compound  case  method  remark  Bader charge of Ru at the transition state of migration [e]  net spin moment at the migration saddle point [Bohr magnetons]  first-neighbor distance of Ru at the saddle point for migration [Å]  strain energy of the amorphous host at the migration saddle point [eV]
an extra Ru atom in amorphous SrTiO3  charge +2, mean over cells  DFT (r2SCAN)  a learned potential made the glass  0.96  1  1.85  4.38